r2SCAN run on Sr2CaTeO6 (P21/c), (010) surface, ending in O over O and SrO, from the bulk band edges finished: ionisation energy = 6.8 eV
HSE06 run on Mg₂SnGeN₄ (Pmn2₁, No. 31), N vacancy, site at 0 0.36 0.11, multiplicity 2, Wyckoff letter a (remark: further charges may be stable) finished: (+1/+3) level relative to the valence band maximum = 0.36 eV, (+1/+3) level's depth below the conduction band minimum = 2.37 eV, (0/+1) level relative to the valence band maximum = 2.44 eV, (0/+1) level's depth below the conduction band minimum = 0.29 eV